Simulation summary

With DD-PBE0 on HSE06 geometries, we obtain for the Y_La–Si_La pair in A-type La2O3 (charge 0, spin 1/2, about Cs symmetry, nucleus: La with 7 O at 2.37 to 2.83 Å, 5.2 Å from the atom with the most spin) (remark: this charge is never the stable one; the isotropic part lacks core polarization) an isotropic hyperfine constant a_iso of ¹³⁹La of -7.95 MHz and a ¹³⁹La dipolar hyperfine term A_dip (A∥ = A_iso + 2A_dip) of 3.41 MHz. Calculations on the W_Hf–La_Hf pair in ZrHfO4 in Pc, no. 7 (polar orthorhombic phase, Hf and Zr in alternate (001) planes, charge -2, spin 3/2, about C1 symmetry, nucleus: La with 8 O at 2.23 to 3.00 Å, part of the defect, 3.44 Å from the atom with the most spin) with HSE06 (remark: hardly checked against measurements for such a metal; the isotropic part lacks core polarization) yield an isotropic hyperfine constant a_iso of ¹³⁹La of -0.91 MHz and a ¹³⁹La dipolar hyperfine term A_dip (A∥ = A_iso + 2A_dip) of -0.18 MHz. With HSE06, we obtain for the La_Hf–La_Hf pair in o-HfO2 in Pca21, no. 29 (charge -1, spin 1/2, about C1 symmetry, nucleus: La with 8 O at 2.22 to 3.01 Å, part of the defect, 6.37 Å from the atom with the most spin) (remark: this charge is never the stable one; the defect's images may have set the spin's place; the electron may be partly the host's own; the isotropic part lacks core polarization) an isotropic hyperfine constant a_iso of ¹³⁹La of -0.65 MHz and a ¹³⁹La dipolar hyperfine term A_dip (A∥ = A_iso + 2A_dip) of 0.15 MHz.